{"compound": "GdRh2S", "space_group": "Cmcm", "method": "r2SCAN meta-GGA", "ΔEf [eV/atom]": -0.94}
{"compound": "HgTeI", "space_group": "P21/c", "method": "r2SCAN+rVV10", "ΔEf [eV/atom]": -0.16}
{"compound": "CsTaB2O6", "space_group": "Amm2", "method": "r2SCAN meta-GGA", "ΔEf [eV/atom]": -2.79}
{"compound": "CrMnAlC", "space_group": "P63mc", "method": "GGA-PBEsol", "ΔEf [eV/atom]": -0.21}
{"compound": "LiBeN", "space_group": "Pnma", "method": "HSE06 hybrid DFT", "ΔEf [eV/atom]": -0.89}
{"compound": "LuPdPb", "space_group": "P-62m", "method": "r2SCAN meta-GGA", "ΔEf [eV/atom]": -0.73}
{"compound": "lanthanum metaborate", "space_group": "Cc", "method": "HSE06 hybrid DFT", "ΔEf [eV/atom]": -2.82}
{"compound": "MgAgAu", "space_group": "P63/mmc", "method": "r2SCAN meta-GGA", "ΔEf [eV/atom]": -0.37}